According to PBE0-D3(BJ)//ωB97X-D3(BJ), gaseous TiHCl⁻ (quartet, anion of: chlorohydridotitanium) (remark: a ground state's spin is unsure) has a doublet–quartet electronic energy gap (E$_D$ − E$_Q$) of 0.26 eV.
At the PBE0-D3(BJ)/SMD//B3LYP-D4 level, the oxidation of the In–N bond in the InN cluster model In(OH)$_2$(H$_2$O)-NH$_2$ by Br$_2$ in aqueous solution (3 further explicit waters, etchant at 1 mol/L, multistep oxidation) (remark: this method missed its lab check; no saddle was found, so a constrained structure stands in for it; includes the metal's uptake of water; the metal may hold too few waters) shows a Gibbs free energy of the first transition state (N-Br bond formation) relative to the separated reactants at 25 °C of 67.0 kJ/mol.